Simulation summary

Formula & Case & Functional & Remark & Result \\
\hline
amorphous Ga$_2$O$_3$ & O atom (bonded to 3 Ga; 3.11 Å from the defect) at an O vacancy holding one H (charge +1; as H on metal; the missing O was bonded to 3 Ga; nearest metals Ga at 1.8 Å, Ga at 1.8 Å, Ga at 2.6 Å, Ga at 3.1 Å and Ga at 3.4 Å) & HSE06 on r2SCAN geometries & such values missed their lab check; a learned potential made the glass; the sign means little, as η is near 1 & ¹⁷O C_Q 6.29 MHz \\
low-density a-InGaZnO$_4$ (ρ = 5.53 g/cm³) & O atom (bonded to 1 In, 1 Ga and 1 Zn; to 1 In, 1 Ga and 2 Zn without the defect; 2.49 Å from the defect) at an O vacancy (charge +2; the missing O was bonded to 2 In and 1 Ga; nearest metals In at 2.4 Å, In at 2.5 Å, Ga at 2.9 Å, Ga at 3.0 Å and Zn at 3.1 Å) & r2SCAN meta-GGA & such values missed their lab check; a learned potential made the glass & ¹⁷O C_Q 4.40 MHz; η$_Q$ 0.74 \\
a-In–Ga–Zn–O with cation ratio In:Ga:Zn = 5:1:6 & O atom (bonded to 1 In and 3 Zn; 3.38 Å from the defect) at an O vacancy (charge +2; the missing O was bonded to 1 In, 1 Ga and 2 Zn; nearest metals In at 2.2 Å, Zn at 2.6 Å, Zn at 2.8 Å, Ga at 2.9 Å and Zn at 3.0 Å) & LAK on r2SCAN geometries & such values missed their lab check; a learned potential made the glass; the structure isn't a minimum in HSE06 & ¹⁷O C_Q 1.75 MHz \\
amorphous GaZnO_x (Ga/Zn = 2/1) & O atom (bonded to 3 Ga; 3.60 Å from the defect) at interstitial H (charge +1; as a hydroxyl; nearest metals Ga at 2.2 Å, Ga at 2.3 Å, Ga at 2.6 Å, Ga at 2.8 Å and Ga at 3.4 Å) & r2SCAN meta-GGA & such values missed their lab check; a learned potential made the glass & ¹⁷O C_Q 4.65 MHz; η$_Q$ 0.39 \\